* galena (lead(II) sulfide) (space group Fm-3m, No. 225), (100) face, outermost layer PbS, subsurface PbS: r2SCAN+rVV10 tensile surface stress τ averaged over in-plane directions 0.3 N/m
* orthorhombic VRhAs (100) (space group Pnma, No. 62), outermost layer V, subsurface Rh: r²SCAN tensile surface stress τ averaged over in-plane directions -1.5 N/m
* tetragonal Ag6GeO4(SO4) (space group I41/amd, No. 141), (001) face, outermost layer a half-occupied layer of Ag, subsurface 2 O: r²SCAN tensile surface stress τ averaged over in-plane directions -0.8 N/m
* triclinic Ni3Mo2O8(SeO3) (space group P-1, No. 2), (010) face, outermost layer a half-occupied layer of O, subsurface Se: r2SCAN+U tensile surface stress τ averaged over in-plane directions 1.3 N/m
* hexagonal Zr5Al3 (10-11) (space group P63/mcm, No. 193), outermost layer Zr, subsurface Al: r²SCAN tensile surface stress τ averaged over in-plane directions 1.3 N/m
* Sc4C5 (space group Pbam), (201) surface, ending in C over ScC: r²SCAN tensile surface stress τ averaged over in-plane directions 1.5 N/m
* monoclinic copper diselenite (110) (space group C2/c, No. 15), outermost layer O, subsurface Se and 2 O: r2SCAN+rVV10 tensile surface stress τ averaged over in-plane directions 0.2 N/m
* D022 VPt3 (101) (space group I4/mmm, No. 139), outermost layer a half-occupied layer of V, subsurface Pt: r²SCAN tensile surface stress τ averaged over in-plane directions 0.8 N/m
* orthorhombic Ba2SnS3F2 (011) (space group Pnma, No. 62), outermost layer Ba, subsurface S: r²SCAN tensile surface stress τ averaged over in-plane directions 0.0 N/m
* orthorhombic Ir3B2 (011) (space group Imma, No. 74), outermost layer a half-occupied layer of Ir, subsurface IrB: r²SCAN tensile surface stress τ averaged over in-plane directions 3.3 N/m
* orthorhombic Ti3Sn (110), outermost layer TiSn, subsurface Ti: r²SCAN tensile surface stress τ averaged over in-plane directions -0.2 N/m
* YMgAu2 (space group Fm-3m), (111) surface, ending in half a plane of Mg over Au: r²SCAN tensile surface stress τ averaged over in-plane directions 0.6 N/m
* BaCuScS3 (space group Cmcm), (100) surface, ending in BaCuScS3 over BaCuScS3: r²SCAN tensile surface stress τ averaged over in-plane directions 0.5 N/m
* SrHfSb2 (space group R-3m), (10-14) surface, ending in Sb over SrHf: r2SCAN+rVV10 tensile surface stress τ averaged over in-plane directions 0.9 N/m
* tetragonal YbAu2Si2 (103) (space group I4/mmm, No. 139), outermost layer Au, subsurface Si: r²SCAN tensile surface stress τ averaged over in-plane directions 1.0 N/m
* cubic Cs2RbBiF6 (100) (space group Fm-3m, No. 225), outermost layer a half-occupied layer of Cs, subsurface F: r²SCAN tensile surface stress τ averaged over in-plane directions 0.0 N/m
* Sc4SbTe3 (space group I4/mmm), (101) surface, ending in half a plane of ScTe over ScTe and ScSb: r2SCAN+rVV10 tensile surface stress τ averaged over in-plane directions 1.2 N/m
* monoclinic NiBi2 (20-1) (space group C2/m, No. 12), outermost layer a half-occupied layer of Bi, subsurface Bi: r²SCAN tensile surface stress τ averaged over in-plane directions 0.3 N/m
* CaPt3Ga2 (space group P6/mmm), (10-10) surface, ending in half a plane of CaPt over Ga: r²SCAN tensile surface stress τ averaged over in-plane directions 2.5 N/m
* Sc2NiCuGa4 (space group Amm2), (100) surface, ending in half a plane of ScCu over Ga: r²SCAN tensile surface stress τ averaged over in-plane directions 1.3 N/m
* Li3NdBi2 (space group P-3m1), (10-10) surface, ending in Li (out of LiBi) over Bi (out of LiBi) and LiNd: r²SCAN tensile surface stress τ averaged over in-plane directions 0.6 N/m
* hexagonal ScTaN2 (10-11) (space group P63/mmc, No. 194), outermost layer a half-occupied layer of Sc, subsurface Ta: r²SCAN tensile surface stress τ averaged over in-plane directions 1.7 N/m
* Ti2In5 (space group P4/mbm), (310) surface, ending in In over Ti: r²SCAN tensile surface stress τ averaged over in-plane directions 1.3 N/m
* orthorhombic AgPdF5 (110) (space group Immm, No. 71), outermost layer a half-occupied layer of F, subsurface F and AgPdF2: r²SCAN tensile surface stress τ averaged over in-plane directions 1.0 N/m
* monoclinic GeSb4S7 (101) (space group P21/m, No. 11), outermost layer a half-occupied layer of S, subsurface a half-occupied layer of S and SbS: r2SCAN+rVV10 tensile surface stress τ averaged over in-plane directions 0.1 N/m
* monoclinic Sr2PtIn2 (001) (space group C2/m, No. 12), outermost layer In, subsurface Sr: r²SCAN tensile surface stress τ averaged over in-plane directions 0.2 N/m
* orthorhombic ordered Hg0.5Zn0.5S (110) (space group Pmc21, No. 26), outermost layer HgZnS2, subsurface HgZnS2: r²SCAN tensile surface stress τ averaged over in-plane directions 0.1 N/m
* hexagonal LaTaGe3 (0001) (space group P63/mmc, No. 194), outermost layer a half-occupied layer of Ta, subsurface LaGe3: r²SCAN tensile surface stress τ averaged over in-plane directions 0.9 N/m
* monoclinic ordered Cd0.5Zn0.5Te (010) (space group Cm, No. 8), outermost layer CdZnTe2, subsurface CdZnTe2: r2SCAN+rVV10 tensile surface stress τ averaged over in-plane directions 0.3 N/m
* cotunnite-type strontium hydride (001), outermost layer H, subsurface Sr: r²SCAN tensile surface stress τ averaged over in-plane directions -0.4 N/m
* C15 HoIr2 (100), outermost layer a half-occupied layer of Ho, subsurface 2 Ir: r²SCAN tensile surface stress τ averaged over in-plane directions 1.9 N/m
* Co4Pt5 (space group I4/mmm), (301) surface, ending in Co4Pt5 over Co4Pt5: r²SCAN tensile surface stress τ averaged over in-plane directions 2.7 N/m